Simulation summary

HSE06 run on N occupying the oxygen site in amorphous 5:1:3 In-Ga-Zn oxide, host O site with Zn/In/Zn/In neighbours originally at 1.99/2.08/2.12/2.19 Å (remark: a learned potential made the glass; not checked against measurements, and a related check on crystals missed; a single hole may be bound too weakly; one site in one model; may include the glass's own relaxation) finished: transition level below conduction band (+1/0) = 0.42 eV, transition level below conduction band (0/-1) = 0.59 eV, transition level above valence band (+1/0) = 1.72 eV, transition level above valence band (0/-1) = 1.55 eV
HSE06 (relaxed in HSE06) run on one Cl atom replacing one O atom in amorphous Ga-Zn oxide (Ga:Zn atomic ratio 1:2), oxygen site, original nearest neighbors: Ga 1.92 Å, Zn 1.96 Å, Zn 1.99 Å, Zn 2.09 Å (remark: a learned potential made the glass; not checked against measurements; one site in one model; includes a lasting rearrangement of the glass) finished: transition level below conduction band (+1/-1) = -0.50 eV
DD-PBE0 run on interstitial H in amorphous InGaZnO4 of low density (4.75 g/cm³), mean over sites (remark: a learned potential made the glass; not checked against measurements) finished: transition level below conduction band (+1/-1, counting only the hydride at -1) = 0.02 eV
HSE06 run on O_i defect in amorphous Ga-Zn oxide, cation ratio Ga:Zn = 1:5, site where the 0 charge state forms a peroxide anion, one O coordinated to three Zn at 2.01, 2.05 and 2.08 Å, the other to two Zn at 2.00 and 2.14 Å (remark: a learned potential made the glass; not checked against measurements, and a related check on crystals missed; the RPA puts such levels lower in energy; one site in one model; includes a lasting rearrangement of the glass) finished: transition level below conduction band (0/-2) = 1.13 eV
HSE06 (relaxed in HSE06) run on F occupying the oxygen site in amorphous 1:3:6 In-Ga-Zn oxide, O site, d(O–Zn) = 1.97, 1.97, 1.98, 2.07 Å in the pristine structure (remark: a learned potential made the glass; not checked against measurements; one site in one model; the ion has left its site, so it's more like an interstitial near a neutral vacancy) finished: transition level below conduction band (+1/-1) = -0.37 eV
DD-PBE0 run on N occupying the oxygen site in amorphous 2:3:1 In-Ga-Zn oxide, O site, original bond lengths Ga–O 1.86 Å, Zn–O 2.05 Å, In–O 2.10 and 2.30 Å (remark: a learned potential made the glass; not checked against measurements, and a related check on crystals missed; one site in one model) finished: transition level below conduction band (+1/-1) = 1.22 eV, transition level above valence band (+1/-1) = 2.32 eV
r2SCAN run on peroxo defect of charge +2 arising from hole self-trapping in noncrystalline In-Zn oxide (In:Zn molar ratio 2:1), on atoms within a few Å of an O site at the top of the valence band, originally bonded to Zn at 1.89 Å, In at 2.05 Å, Zn at 2.10 Å, In at 2.19 Å (remark: a learned potential made the glass; not checked against measurements, and a related check on crystals missed; one site in one model; includes a lasting rearrangement of the glass; the holes would rather be in the valence band) finished: transition level below conduction band (+2/0) = 1.05 eV, transition level above valence band (+2/0) = -0.13 eV
DD-PBE0 run on one N atom replacing one O atom in amorphous In-Zn oxide (In:Zn atomic ratio 1:5), O site originally coordinated by Zn (1.94 Å) and two In (2.09 and 2.25 Å) (remark: a learned potential made the glass; not checked against measurements, and a related check on crystals missed; a single hole may be bound too weakly; one site in one model; may include the glass's own relaxation) finished: transition level below conduction band (+1/0) = 0.18 eV, transition level below conduction band (0/-1) = 1.04 eV, transition level above valence band (+1/0) = 2.66 eV, transition level above valence band (0/-1) = 1.79 eV